crystal  case  method  remark  log10 of the desorption rate constant in s⁻¹ (200 °C)  log10 of the desorption rate constant in s⁻¹ (300 °C)  log10 of the desorption rate constant in s⁻¹ (400 °C)
Hacac adsorbed on Al/Ru-terminated RuAl(110)  Hacac: acetylacetone (enol)  detailed balance with unit sticking on optB88-vdW//rev-vdW-DF2  the same calculation in rev-vdW-DF2 missed its lab check on binding energies  1.3  4.5  6.7